DFT results

HgCd2Te3 in Cmc2_1 by DFT-r2SCAN -> cell volume per atom 35.4 Å³ per atom
SnTi2ZrS8 in P3m1, Se at the S position (SeS) (site 2 of 8), 1 out of 24 by HSE06+D3(BJ) (remark: doubtful: it includes the strain energy of another functional's geometry) -> substitution energy 0.58 eV